According to r2SCAN, CuTa₄B in P4/mcc (remark: metallic, and in good metals electrons carry most of the heat) has a Pugh ratio (K/G) of 1.92, a speed of longitudinal sound waves of 5.07 km s⁻¹, a transverse elastic wave velocity vt of 2.81 km s⁻¹, an average speed of sound of 3.13 km s⁻¹, a Debye temperature θD of 381 K and a κL,min of 0.99 W/(m·K).
According to r2SCAN+rVV10, CuC₈H₁₆S₄I in I4 has a Vzz(Cu) of 1.35 ×10²¹ V/m², an EFG asymmetry parameter η at the Cu site of 0.00, a magnitude of the Cu quadrupole coupling constant of 7.16 MHz, a frequency of the uppermost Cu NQR line of 3.58 MHz, a Vzz(S) of -22.3 ×10²¹ V/m² and an EFG asymmetry parameter η at the S site of 0.69.
According to r2SCAN, UBeSrN₃ in P2₁/m has an energy above hull (E_hull) of 35 meV atom⁻¹, a crystal binding energy relative to isolated atoms of 5.64 eV atom⁻¹, a density ρ of 7.19 g/cm³ and a formation energy with SOC of -1.424 eV atom⁻¹.
According to r2SCAN+rVV10 shifted to the HSE06 gap, AlRb₃P₂ in Ibam has an a-axis refractive index at 589 nm of 3.00, a n (E ∥ b, λ = 589 nm) of 2.84 and a refractive index for 589 nm light polarised parallel to the c-axis of 2.72.
At the r2SCAN+U shifted to the HSE06 gap level, CrLi₂F₆ in P2₁/c shows a photon energy at which the direct absorption coefficient reaches 1 μm⁻¹ of 3.19 eV, a calculated optical absorption onset relative to Eg of 0.04 eV, a photon energy at which the direct absorption coefficient reaches 10 μm⁻¹ of 3.49 eV, a coefficient of direct absorption for 589 nm light of 0.00 per μm and a photovoltaic efficiency limit of a 0.5 μm film from direct optical transitions of 2.0 %.
According to r2SCAN+rVV10, La₅AsTe₄ in I4/mmm has a N(EF) of 0.57 per eV per atom.
At the r2SCAN+rVV10 level, Bi₂ZnCaCs₂ in Ibam shows a ⟨q_Bader⟩(Cs) of 0.66 e, a ⟨q_Bader⟩(Ca) of 1.33 e, a ⟨q_Bader⟩(Zn) of 0.22 e and a ⟨q_Bader⟩(Bi) of -1.44 e.
According to r2SCAN+U, CoNiCa₂O₆ in I4/m has an intensity reflection coefficient at 450 nm of 47 %, an intensity reflection coefficient at 550 nm of 46 %, an intensity reflection coefficient at 633 nm of 42 % and an intensity reflection coefficient at 650 nm of 43 %.